Calculated properties

According to LDA, BaTiO3 (perovskite) ((110) film at +2% biaxial strain, space group Cm, pseudocubic axes a ≤ b, single domain at 0 K and fixed strain) (remark: the same calculation in r2SCAN+rVV10 missed its lab check; the cell is polar, so this may be a frozen ferroelectric's response) has a permittivity between fields of ±1 MV/cm (normal to the film) of 68.6, a polarization induced by 1 MV/cm (normal to the film, in the stiffer sense) of 5.98 μC/cm² and an energy density stored at 1 MV/cm (normal to the film, in the stiffer sense) of 3.09 J/cm³.

According to r2SCAN+rVV10 with PBEsol's Born charges and ε∞, Sr-site-substituted SrTiO3 in the perovskite structure (3 Ba per 4 f.u.) (lowest arrangement found, (001) film at +2% biaxial strain, space group Pmm2, pseudocubic axes a ≤ b, single domain at 0 K and fixed strain) (remark: this method missed its lab check; for one orientation of the dopants; the cell is polar, so this may be a frozen ferroelectric's response; omits the quantum motion that keeps real SrTiO3 non-polar) has a permittivity between fields of ±1 MV/cm (normal to the film) of 103, a polarization induced by 1 MV/cm (normal to the film) of 9.06 μC/cm² and an energy density stored at 1 MV/cm (normal to the film) of 4.21 J/cm³.

At the LDA level, BaTiO3 (perovskite) ((111) film clamped to the lattice of SrRuO3, space group R3m, pseudocubic axes a ≤ b ≤ c, single domain at 0 K and fixed strain) (remark: the same calculation in r2SCAN+rVV10 missed its lab check; seems to include a switch that may be irreversible; the cell is polar, so this may be a frozen ferroelectric's response) shows a permittivity between fields of ±1 MV/cm (normal to the film) of 317, a polarization induced by 1 MV/cm (normal to the film, in the stiffer sense) of 8.45 μC/cm² and an energy density stored at 1 MV/cm (normal to the film, in the stiffer sense) of 3.74 J/cm³.

At the r2SCAN+rVV10 with PBEsol's Born charges and ε∞ level, Y-doped rutile TiO2 with 2 Y replacing Ti and 1 O vacancy per 8 formula units (single-domain (001) film held at 0% biaxial strain, 0 K, fixed cell, most favorable configuration found, Imm2 (No. 44), ideal rutile coordinate system with a ≤ b) (remark: this method missed its lab check; undoped rutile TiO2 comes out much too soft) shows a permittivity between fields of ±1 MV/cm (normal to the film) of 44.4, a polarization induced by 1 MV/cm (normal to the film) of 3.84 μC/cm² and an energy density stored at 1 MV/cm (normal to the film) of 1.92 J/cm³.

At the r2SCAN+rVV10 with PBEsol's Born charges and ε∞ level, Ti-site-substituted SrTiO3 in the perovskite structure (1 Hf per 4 f.u.) ((111) film clamped to the lattice of SrRuO3, space group P1, pseudocubic axes a ≤ b ≤ c, single domain at 0 K and fixed strain) (remark: this method missed its lab check; for one orientation of the dopants; seems to include a switch that may be irreversible; the cell is polar, so this may be a frozen ferroelectric's response; omits the quantum motion that keeps real SrTiO3 non-polar) shows a permittivity between fields of ±1 MV/cm (normal to the film) of 147, a polarization induced by 1 MV/cm (normal to the film, in the stiffer sense) of 11.19 μC/cm² and an energy density stored at 1 MV/cm (normal to the film, in the stiffer sense) of 4.51 J/cm³.

At the LDA level, anatase-phase TiO2 in which 1 In and 1 Ta replace Ti atoms in a cell of 8 formula units (space group P-42m, lowest-energy configuration sampled, fully relaxed at zero pressure, a ≤ b in the parent anatase frame, single domain, strain held fixed, 0 K) (remark: the same calculation in r2SCAN+rVV10 missed its lab check; functionals disagree on whether it's polar; its symmetry isn't settled) shows a permittivity between fields of ±1 MV/cm (along b) of 71.5, a polarization induced by 1 MV/cm (along b) of 6.24 μC/cm² and an energy density stored at 1 MV/cm (along b) of 2.85 J/cm³.

According to PBEsol, Ba-site-substituted BaTiO3 in the perovskite structure (5 Ca per 8 f.u.) (one quasi-random cell, stress-free, space group Pmm2, pseudocubic axes a ≤ b ≤ c, single domain at 0 K and fixed strain) (remark: the same calculation in r2SCAN+rVV10 missed its lab check; the perovskite cell's tilts and polarity may come from its cation order; the cell is polar, so this may be a frozen ferroelectric's response) has a permittivity between fields of ±1 MV/cm (along a) of 134, a polarization induced by 1 MV/cm (along a) of 11.76 μC/cm² and an energy density stored at 1 MV/cm (along a) of 5.24 J/cm³.

At the PBEsol level, a (111) superlattice of rock-salt MgO and CaO (1 and 1 cation planes in turn, stress-free, space group R-3m, pseudocubic axes a ≤ b ≤ c, single domain at 0 K and fixed strain) (remark: not checked against measurements; r2SCAN+rVV10 misses the rise in permittivity seen in real (Be,Mg)O films) shows a permittivity between fields of ±1 MV/cm (normal to the layers) of 13.5, a polarization induced by 1 MV/cm (normal to the layers) of 1.10 μC/cm² and an energy density stored at 1 MV/cm (normal to the layers) of 0.55 J/cm³.

At the LDA level, BaZrO3 (perovskite) (monodomain C2/c phase under (111) epitaxial strain of 0%, referred to pseudocubic axes a ≤ b ≤ c, fixed-strain response at 0 K) (remark: not checked against measurements; its symmetry isn't settled) shows a permittivity between fields of ±1 MV/cm (normal to the film) of 47.7, a polarization induced by 1 MV/cm (normal to the film) of 4.13 μC/cm² and an energy density stored at 1 MV/cm (normal to the film) of 2.08 J/cm³.

At the r2SCAN+rVV10 with PBEsol's Born charges and ε∞ level, rutile TiO2 ((110) film clamped to the lattice of MoO2, space group Imma, the ideal rutile cell's axes a ≤ b, single domain at 0 K and fixed strain) (remark: this method missed its lab check; undoped rutile TiO2 comes out much too soft) shows a permittivity between fields of ±1 MV/cm (normal to the film) of 67.7, a polarization induced by 1 MV/cm (normal to the film) of 5.90 μC/cm² and an energy density stored at 1 MV/cm (normal to the film) of 2.92 J/cm³.

At the r2SCAN+rVV10 with PBEsol's Born charges and ε∞ level, anatase TiO2 with 1 Zr for Ti in 8 formula units (stress-free, space group P-42m, the ideal anatase cell's axes a ≤ b, single domain at 0 K and fixed strain) (remark: this method missed its lab check) shows a permittivity between fields of ±1 MV/cm (along b) of 72.0, a polarization induced by 1 MV/cm (along b) of 6.29 μC/cm² and an energy density stored at 1 MV/cm (along b) of 3.00 J/cm³.

According to r2SCAN+rVV10 with PBEsol's Born charges and ε∞, Ga-substituted perovskite CaTiO3 (1 Ga_Ti + 1 H_i per 8 f.u.) (stress-free P1 cell, most stable ordering found, pseudocubic frame with a ≤ b ≤ c, single-domain state at 0 K, strain held fixed) (remark: this method missed its lab check; the cell is polar, so this may be a frozen ferroelectric's response; r2SCAN+rVV10 overestimates undoped CaTiO3's permittivity) has a permittivity between fields of ±1 MV/cm (along c) of 151, a polarization induced by 1 MV/cm (along c, in the stiffer sense) of 9.80 μC/cm², an energy density stored at 1 MV/cm (along c, in the stiffer sense) of 4.01 J/cm³, a polarization induced by 1 MV/cm (along c, in the softer sense) of 16.80 μC/cm² and an energy density stored at 1 MV/cm (along c, in the softer sense) of 6.68 J/cm³.

At the LDA level, rutile TiO2 with 1 Zr for Ti in 8 formula units ((110) film clamped to the lattice of IrO2, space group P1, the ideal rutile cell's axes a ≤ b, single domain at 0 K and fixed strain) (remark: the same calculation in r2SCAN+rVV10 missed its lab check; for one orientation of the dopants; the cell is polar, so this may be a frozen ferroelectric's response; undoped rutile TiO2 comes out much too soft) shows a permittivity between fields of ±1 MV/cm (normal to the film) of 168, a polarization induced by 1 MV/cm (normal to the film, in the stiffer sense) of 12.83 μC/cm² and an energy density stored at 1 MV/cm (normal to the film, in the stiffer sense) of 6.02 J/cm³.

At the r2SCAN+rVV10 with PBEsol's Born charges and ε∞ level, Sr-site-substituted SrTiO3 in the perovskite structure (1 Ba per 4 f.u.) ((001) film at +1% biaxial strain, space group Pmm2, pseudocubic axes a ≤ b, single domain at 0 K and fixed strain) (remark: this method missed its lab check; for one orientation of the dopants; the cell is polar, so this may be a frozen ferroelectric's response; omits the quantum motion that keeps real SrTiO3 non-polar) shows a permittivity between fields of ±1 MV/cm (normal to the film) of 154, a polarization induced by 1 MV/cm (normal to the film) of 13.54 μC/cm² and an energy density stored at 1 MV/cm (normal to the film) of 5.79 J/cm³.

According to LDA, Ti-site-substituted SrTiO3 in the perovskite structure (1 Zr per 4 f.u.) ((001) thin film at an equibiaxial strain of +2%, P1 phase, pseudocubic coordinates with a ≤ b, single-domain response at fixed strain and 0 K) (remark: the same calculation in r2SCAN+rVV10 missed its lab check; for one orientation of the dopants; the field probably drives it into or near another form; the cell is polar, so this may be a frozen ferroelectric's response; omits the quantum motion that keeps real SrTiO3 non-polar) has a permittivity between fields of ±1 MV/cm (normal to the film) of 124, a polarization induced by 1 MV/cm (normal to the film, in the stiffer sense) of 5.45 μC/cm² and an energy density stored at 1 MV/cm (normal to the film, in the stiffer sense) of 2.47 J/cm³.

At the r2SCAN+rVV10 with PBEsol's Born charges and ε∞ level, SrTiO3 in the perovskite structure with 3 Y and 3 Al substituting for Sr and Ti, respectively, per 8 f.u. (one stress-free quasi-random supercell, space group: P1, pseudocubic axes: a ≤ b ≤ c, single domain, temperature: 0 K, strain: fixed) (remark: this method missed its lab check; the cell is polar, so this may be a frozen ferroelectric's response; omits the quantum motion that keeps real SrTiO3 non-polar) shows a permittivity between fields of ±1 MV/cm (along a) of 80.7, a polarization induced by 1 MV/cm (along a, in the stiffer sense) of 6.52 μC/cm², an energy density stored at 1 MV/cm (along a, in the stiffer sense) of 2.92 J/cm³, a polarization induced by 1 MV/cm (along a, in the softer sense) of 7.58 μC/cm² and an energy density stored at 1 MV/cm (along a, in the softer sense) of 3.45 J/cm³.

According to PBEsol, a rutile (100) TiO2/SnO2 SL (2 and 1 cation planes in turn, stress-free, space group Pnn2, the ideal rutile cell's axes, single domain at 0 K and fixed strain) (remark: the same calculation in r2SCAN+rVV10 missed its lab check; the rutile cell can't hold a distortion that may lower it; functionals disagree on how polar it is; the cell is polar, so this may be a frozen ferroelectric's response; undoped rutile TiO2 comes out much too soft) has a permittivity between fields of ±1 MV/cm (normal to the layers) of 31.2, a polarization induced by 1 MV/cm (normal to the layers) of 2.67 μC/cm² and an energy density stored at 1 MV/cm (normal to the layers) of 1.34 J/cm³.

According to r2SCAN+rVV10 with PBEsol's Born charges and ε∞, rutile-phase GeO2 (stress-free, space group P42/mnm, the ideal rutile cell's axes a ≤ b, single domain at 0 K and fixed strain) (remark: this method missed its lab check) has a permittivity between fields of ±1 MV/cm (along b) of 13.9, a polarization induced by 1 MV/cm (along b) of 1.14 μC/cm² and an energy density stored at 1 MV/cm (along b) of 0.57 J/cm³.

At the PBEsol level, perovskite SrTiO3 with 2 substitutional Nb_Ti and 1 V_Sr in 8 formula units (stress-free P2 cell, most stable ordering found, pseudocubic frame with a ≤ b ≤ c, single-domain state at 0 K, strain held fixed) (remark: the same calculation in r2SCAN+rVV10 missed its lab check; the cell is polar, so this may be a frozen ferroelectric's response; omits the quantum motion that keeps real SrTiO3 non-polar) shows a permittivity between fields of ±1 MV/cm (along b) of 220, a polarization induced by 1 MV/cm (along b) of 19.38 μC/cm² and an energy density stored at 1 MV/cm (along b) of 7.01 J/cm³.

According to r2SCAN+rVV10 with PBEsol's Born charges and ε∞, anatase TiO2:Y,F (2 Y replacing Ti, 2 F replacing O, 8-formula-unit cell) (space group P-1, lowest-energy configuration sampled, fully relaxed at zero pressure, a ≤ b in the parent anatase frame, single domain, strain held fixed, 0 K) (remark: this method missed its lab check; the anatase cell is partly reconstructed) has a permittivity between fields of ±1 MV/cm (along b) of 54.5, a polarization induced by 1 MV/cm (along b) of 4.74 μC/cm² and an energy density stored at 1 MV/cm (along b) of 2.36 J/cm³.

According to r2SCAN+rVV10 with PBEsol's Born charges and ε∞, anatase TiO2 with 4 Sc for Ti and 4 Sb for Ti in 8 formula units (lowest arrangement found, stress-free, space group I-4m2, the ideal anatase cell's axes a ≤ b, single domain at 0 K and fixed strain) (remark: this method missed its lab check) has a permittivity between fields of ±1 MV/cm (along b) of 10.6, a polarization induced by 1 MV/cm (along b) of 0.85 μC/cm² and an energy density stored at 1 MV/cm (along b) of 0.42 J/cm³.

At the r2SCAN+rVV10 with PBEsol's Born charges and ε∞ level, anatase TiO2 ((112) film at -0.5% biaxial strain, space group C2/c, the ideal anatase cell's axes a ≤ b, single domain at 0 K and fixed strain) (remark: this method missed its lab check) shows a permittivity between fields of ±1 MV/cm (normal to the film) of 51.2, a polarization induced by 1 MV/cm (normal to the film) of 4.44 μC/cm² and an energy density stored at 1 MV/cm (normal to the film) of 2.22 J/cm³.

At the PBEsol level, anatase TiO2:Pb (1 Pb replacing Ti, 1 O vacancy, 8-formula-unit cell) (lowest-energy ordering found, stress-free Cm structure, ideal anatase setting with a ≤ b, clamped single-domain response at 0 K) (remark: the same calculation in r2SCAN+rVV10 missed its lab check; the anatase cell is partly reconstructed; the cell is polar, so this may be a frozen ferroelectric's response) shows a permittivity between fields of ±1 MV/cm (along a) of 41.3, a polarization induced by 1 MV/cm (along a) of 3.56 μC/cm² and an energy density stored at 1 MV/cm (along a) of 1.74 J/cm³.

At the PBEsol level, (Al + Ta)-doped rutile TiO2 (8-f.u. cell, Ti sites substituted with 1 Al and 1 Ta) ((101) film with in-plane lattice fixed to IrO2, most favorable arrangement found, P1 symmetry, in the ideal rutile frame, one domain, fixed-cell response at 0 K) (remark: the same calculation in r2SCAN+rVV10 missed its lab check; for one orientation of the dopants; undoped rutile TiO2 comes out much too soft) shows a permittivity between fields of ±1 MV/cm (normal to the film) of 125, a polarization induced by 1 MV/cm (normal to the film, in the stiffer sense) of 10.09 μC/cm² and an energy density stored at 1 MV/cm (normal to the film, in the stiffer sense) of 4.83 J/cm³.